According to LDA, the tetragonal (P42/nmc) phase of Hf0.5Zr0.5O2 doped with Ba on 3.12% of cation sites, with 1.56% of the O sites vacant for charge compensation (polar-phase (111) in-plane lattice, ε_∥ = -3%, this phase in its lowest-energy epitaxial orientation, single quasirandom Zr16Hf15BaO63 supercell) (remark: not checked against measurements; the tetragonal cell is distorted, and is tetragonal only on average) has a mean optical permittivity of 5.17.
At the PBEsol level, substitutional Os on the W site at the 1/2⟨111⟩ screw dislocation in W (Im-3m) (1/2⟨111⟩ dislocation, line along ⟨111⟩, one defect every 8.2 Å along the dislocation) shows a distance from Os to its nearest atom (at the core) of 2.65 Å, a Löwdin charge of Os (at the core) of 0.22 e, a distance of its best site from the core's centre of 1.5 Å and an excess Voronoi volume of its best site in the clean core of 3.4 %.
According to LAK on r2SCAN geometries, an O atom (neighbours Ga at 1.81 Å (which has 4 O), Zn at 1.92 Å (4 O), Zn at 1.98 Å (5 O); 2.43 Å from the defect) at interstitial H (charge 0; as H on metal; nearest metals Zn at 1.7 Å, Zn at 1.8 Å, Ga at 2.9 Å, Ga at 3.0 Å and In at 3.1 Å) in amorphous In-Ga-Zn-O (In:Ga:Zn = 1:4:1) (remark: a learned potential made the glass; the structure isn't a minimum in HSE06; this form is never the stable one in HSE06) has an isotropic ¹⁷O hyperfine coupling of -41.1 MHz, a principal ¹⁷O hyperfine value (smallest in size) of -20.0 MHz, a principal ¹⁷O hyperfine value (middle in size) of -20.2 MHz and a principal ¹⁷O hyperfine value (largest in size) of -83.0 MHz.
At the PBEsol level, the fcc Ir grain boundary (Σ13, symmetric tilt, rotation axis [-111], GB plane (431)) (remark: the same calculation in r2SCAN missed its lab check) shows a grain boundary energy of 2.028 J/m².
According to HSE06, interstitial As in diamond-cubic Ge (Fd-3m) (remark: a lower state may be missing; a further charge may be stable; this method missed its lab check) has a highest stable charge of 1 e and a lowest stable charge of -1 e.
According to B3LYP-D4/C-PCM, the first transition state in the aqueous cleavage of the Si-O bond of Si(OSiH3)(CH3)2-OSiH3 (a cluster model of a low-k organosilicate) by water (3 further explicit waters, in pure water, associative path; at this point: Si-O forms) has a Si-O distance (bond to the leaving group) of 1.767 Å, a magnitude of the imaginary frequency of 93 cm-1, a Si-O distance (forming bond) of 1.947 Å and an angle between the forming bond and the bond to the leaving group of 80 degrees.
According to HISS, a stack of amorphous HfO2 on amorphous In2O3 (interface 1) (remark: one small model of the interface; the same calculation in HSE06 missed its lab check) has a valence band offset (VBM of amorphous In2O3 less that of amorphous HfO2) of 0.32 eV and a conduction band offset (CBM of amorphous HfO2 less that of amorphous In2O3) of 3.08 eV.
At the r2SCAN+rVV10 level, the band of the twist of CH2 bonded to C and N (the higher in wavenumber of 2 such; 2 modes per cell) at the reacting site after the step O-H* + Hf(NEtMe)4 → O-Hf(NEtMe)3* + HNEtMe on silicon (100)-(2×1) surface with one OH group and one hydrogen atom per dimer and the groups lined up on one side of the row (simulation cell of 1.2 nm²) (remark: the product may have lower forms) shows a harmonic wavenumber of the band's lowest mode of 1335 cm-1, a harmonic wavenumber of the band's highest mode of 1344 cm-1, a harmonic wavenumber (as seen by a field normal to the surface) of 1335 cm-1 and a harmonic wavenumber (as seen by a field parallel to the surface) of 1343 cm-1.
At the r2SCAN + SOC + Boltzmann transport with a constant mean free path level, Na2CdPb (F-43m) (r2SCAN structure) (remark: the same calculation in r2SCAN missed its lab check) shows an ordinary weak-field Hall coefficient at 295 K (negative if electron-like) of -49.9 ×10⁻¹⁰ m³/C.
According to rev-vdW-DF2, an ordered monolayer of the carboxylic acid C13H26O2 (R-COOH → RCOO* + ½ H2, R = dodecyl) on clean Ag(111) (molecules packed at 4.63 per nm², 1 to a cell) (remark: this kind of calculation missed its lab check) has a monolayer thickness (from the uncoated surface's top atom to the molecules', not counting H) of 15.0 Å.
At the r2SCAN level, Hf-site Al (Al_Hf) in HfO2 (P4_2/nmc) shows a distance from the Al atom to its nearest neighbour, O (charge +1) of 1.81 Å and a displacement of the Al atom from the lattice site (charge +1) of 0.55 Å.
At the r2SCAN+rVV10 level, wurtzite-type AlN with magnesium substituted on 8.33% and titanium on 8.33% of the cation sites ((0001)-oriented film at +2% biaxial strain, single Al40Mg4Ti4N48 special quasirandom structure, monodomain) (remark: this method missed its lab check) shows a piezoelectric constant d33,f of a clamped film (along its normal) of 9.41 pm/V.